DFT results

In3CrO6 (R-3); DFT-r2SCAN; shear elastic modulus 72 GPa; Young's modulus 190 GPa
CsNiO2 (C2/m); DFT-r2SCAN; shear elastic modulus 13 GPa; Young's modulus 36 GPa
Na2IrF6 (P-31m); DFT-r2SCAN; shear elastic modulus 22 GPa; Young's modulus 58 GPa
SrP (P-62m); r2SCAN+rVV10; shear elastic modulus 30 GPa; Young's modulus 75 GPa
Zn2InGaO5 (P63/mmc); DFT-r2SCAN; shear elastic modulus 57 GPa; Young's modulus 154 GPa
orthorhombic AlMnHf (Amm2); DFT-r2SCAN; shear elastic modulus 94 GPa; Young's modulus 218 GPa
monoclinic K2BH4 (P2_1/m); DFT-r2SCAN; shear elastic modulus 3 GPa; Young's modulus 8 GPa
Pt6Si5 (P21/m); DFT-r2SCAN; shear elastic modulus 77.9 GPa; Young's modulus 207 GPa
orthorhombic SiTe (Cmc2_1); DFT-r2SCAN; shear elastic modulus 14 GPa; Young's modulus 35 GPa
orthorhombic Al2Co3Ge2 (Immm); DFT-r2SCAN; shear elastic modulus 92 GPa; Young's modulus 231 GPa
Sc5O7 (C2/m); DFT-r2SCAN; shear elastic modulus 93.7 GPa; Young's modulus 242 GPa
hexagonal AlNb3C2 (P6_3/mmc); DFT-r2SCAN; shear elastic modulus 148.5 GPa; Young's modulus 362 GPa
orthorhombic MgSr2BaO4 (Cmmm); DFT-r2SCAN; shear elastic modulus 43 GPa; Young's modulus 113 GPa
monoclinic FeMnB2 (P2_1/m); DFT-r2SCAN; shear elastic modulus 183 GPa; Young's modulus 436 GPa
monoclinic Si2SeS (P2_1/m); r2SCAN+rVV10; shear elastic modulus 28 GPa; Young's modulus 68 GPa
tetragonal AlSc5Se4 (I4/m); DFT-r2SCAN; shear elastic modulus 50 GPa; Young's modulus 124 GPa